First-principles data

Sr2LaMoO6 (C2/m) by hybrid DFT (HSE06) → calculated minimum vertical gap between the valence and conduction bands 1.66 eV